NbVC₂ (space group P6̄, no. 174) by PET-OMAD-S (machine-learned potential) → shear modulus (Hill average) 104.7 GPa, Young's modulus (Hill average) 276.0 GPa, elastic constant C11 371.2 GPa, elastic constant C12 209.3 GPa, elastic constant C13 141.8 GPa, elastic constant C33 556.5 GPa
GeCSi₁₀ (space group Cm, no. 8) by PET-OMat-S (machine-learned potential) → shear modulus (Hill average) 59.56 GPa, Young's modulus (Hill average) 146.5 GPa, highest zone-centre vibration of the computed cell 618.8 cm⁻¹, energy of mixing from GeSi5 and CSi5 in the P-1 structure 12.67 meV/atom
Ag₂Na₃Cl₅ (space group Immm, no. 71) by DFT (PBEsol) → shear modulus (Hill average) 12.89 GPa, Young's modulus (Hill average) 34.53 GPa
Mn₂SiGe (space group P2₁, no. 4) by PET-OMat-S (machine-learned potential) → shear modulus (Hill average) 95.99 GPa, Young's modulus (Hill average) 222.9 GPa
Mg3SbAs (space group Cmme) by DFT (PBEsol) → shear modulus (Hill average) 24.33 GPa, Young's modulus (Hill average) 61.86 GPa, highest zone-centre vibration of the computed cell 326.7 cm⁻¹, Poisson's ratio (Hill average) 0.271, longitudinal speed of sound in a polycrystal 4.736 km/s, transverse speed of sound in a polycrystal 2.653 km/s
CuCo (space group P6₃/mmc, no. 194) by MEAM (force field) → shear modulus (Hill average) 67.86 GPa, Young's modulus (Hill average) 182.6 GPa, elastic constant C11 301.9 GPa, elastic constant C12 148.5 GPa, elastic constant C13 145.9 GPa, elastic constant C33 288.1 GPa
Sn₂Ge₃Si₃ (space group Cm, no. 8) by SevenNet-l3i5 (machine-learned potential) → shear modulus (Hill average) 26.68 GPa, Young's modulus (Hill average) 69.86 GPa, Poisson's ratio (Hill average) 0.309, Vickers hardness (empirical estimate) 4.028 GPa
Hg₃ZnCd₄Se₈ (space group Cm, no. 8) by Stillinger-Weber (force field) → shear modulus (Hill average) 26.10 GPa, Young's modulus (Hill average) 67.56 GPa, highest zone-centre vibration of the computed cell 292.9 cm⁻¹, energy of mixing from CdHgSe2 and CdZnSe2 in the Pmn21 structure 2.707 meV/atom